Calculated properties

| crystal | symmetry | case | theory | remark | result |
|---|---|---|---|---|---|
| La3Zn2Al | P4/mmm | (1 1 0)-oriented surface, 10.4 Å film | HSE06 | - | computed electronic band gap 0.00 eV |
| PtNi5Ga2 | I4/mmm | Al substitutional on Ga, 1 in 8 | PBEsol | - | unit-cell parameter a 5.095 Å; lattice parameter c 7.226 Å; ⟨d⟩ from the doped site to its 12 NNs 2.546 Å; relative change in volume per atom -0.113 % |
| Rb6Tl3As2P | C2 | - | r2SCAN | doubtful | conduction-band effective mass 0.88 m_e |
| LaY2ScIn4 | R-3m | - | r²SCAN+SOC | - | density of states within about 0.4 eV of the Fermi energy 0.642 states/eV per atom |
| Ge2Si5C5Sn2 | R3m | - | r2SCAN | - | density of states within about 0.4 eV of the Fermi energy 0.122 states/eV per atom |
| Y2C3N6 | C2/m | - | GW (G₀W₀@r²SCAN) | - | computed largest energy gap near the Fermi level 3.991 eV; computed gap between the highest occupied and lowest unoccupied levels 3.991 eV |
| ZrPbO4 | I41md | (1 1 0)-oriented surface, 9.8 Å film | LDA | doubtful: it includes the strain energy of another functional's geometry | E_surf 1.26 J/m2 |
| TiNbV | P4/nmm | (1 1 0)-oriented surface, 8.9 Å film | LDA | doubtful: it includes the strain energy of another functional's geometry | E_surf 2.24 J/m2 |
| YRhAl4Ge2 | R-3m | neutral Ge vacancy, 32-atom cell | r²SCAN+SOC | - | density of states within about 0.4 eV of the Fermi energy 0.275 states/eV per atom |
| Zr2AgSe4 | I41/amd | Li substitutional on Ag, 1 in 4 | PBEsol | - | substitution energy -1.89 eV |
| Ba3Zn2Ge4 | - | (110)-oriented film, about 8 Å thick (on the ordered crystal's own axes), with Mg for the outermost Zn | HSE12s | - | work function 2.76 eV |
| MgHgZn2Te4 | P3m1 | (11-20)-oriented surface, 11.0 Å film | r2SCAN | - | CBM depth below vacuum 3.65 eV |